{"formula": "Pt4NbZr", "sg": "C2/m", "xc": "r²SCAN", "Zr 4d partial density of states at the Fermi level per eV per Zr atom": 0.32, "Nb 4d partial density of states at the Fermi level per eV per Nb atom": 0.49, "Pt 5d partial density of states at the Fermi level per eV per Pt atom": 0.11}
{"formula": "NbTcS4", "sg": "Pm", "xc": "r²SCAN+rVV10 shifted to the HSE06 gap", "refractive index at 589 nm normal to the ab plane": 3.23, "refractive index along the a axis at 589 nm": 5.17, "real part of the refractive index for E ∥ b at 589 nm": 5.97}
{"formula": "InMnFrF6", "sg": "Imma", "xc": "r²SCAN+U", "E_form [eV atom⁻¹]": -2.95}
{"formula": "SnFe3Ge2", "sg": "P6/mmm", "xc": "r²SCAN", "bulk modulus [GPa]": 116}
{"formula": "Ti6CON", "sg": "P4_2nm", "xc": "r²SCAN", "bulk modulus [GPa]": 202}
{"formula": "IrInBa4O8", "sg": "Cmmm", "xc": "r²SCAN", "effective hole mass parallel to a [m0]": 3.2, "hole effective mass along the c axis [m0]": 3.6}
{"formula": "TaMo6", "sg": "C2/m", "xc": "r²SCAN", "main component Vzz of the EFG tensor at Ta [×10²¹ V/m²]": 0.98, "electric field gradient asymmetry η at the tantalum nucleus": 0.49, "abs(CQ) for Ta [MHz]": 75.2, "highest ν_NQR(Ta) [MHz]": 15.7}
{"formula": "CuZnSnO4", "sg": "Imma", "xc": "r²SCAN+U", "calculated band gap [eV]": 1.78}